Computed values

Q: What does r2SCAN+rVV10 give for Ru₂AgCu₅ in P3m1 (remark: doubtful: the average over energy may be far from the value at the Fermi level itself, and can even change the other way)?
A: The density of states N(E) averaged over approximately EF ± 0.2 eV is 0.748 states/eV per atom.

Task: estimate the r2SCAN+rVV10 result for Sn2VSe4Te2 in P3m1.
Answer: density of states N(E) averaged over approximately EF ± 0.2 eV 0.601 states/eV per atom